Simulation summary

Formula & Space group & Theory & Calculated band gap with spin-orbit coupling [eV] \\
\hline
BiScSe2 & R-3m & HSE06 & 0.00 \\
InZn2Pt2RhY3 & #38 & r²SCAN & 0.00 \\
MgTa6C3S6 & C2/m & HSE06 & 0.00 \\
Ti3HfBa4O12 & #107 & HSE06 & 3.59 \\
PtAg3Au4 & Immm & r²SCAN & 0.00 \\
Zr3PTe3 & P21/m & r²SCAN+rVV10 & 0.00 \\
ordered Sn0.5Ge0.5Se & #11 & r²SCAN+rVV10 & 0.00 \\
Au2Cu3 & #12 & r²SCAN & 0.00 \\
W5Mo & C2/m & r²SCAN & 0.00 \\
BiSn3S6 & P21/m & HSE06 & 0.00 \\
Sn2Fe8B3 & #59 & r²SCAN & 0.00 \\
Sn2Ba3Sb4 & #12 & HSE06 & 0.00 \\
VAgBaTe3 & #11 & r²SCAN+rVV10 & 0.00 \\
CuPt6Ba2Si & #166 & r²SCAN & 0.00 \\
Ca4SbTe3 & #221 & r²SCAN+rVV10 & 0.00 \\
Pd2Ir7La3 & #166 & r²SCAN & 0.00 \\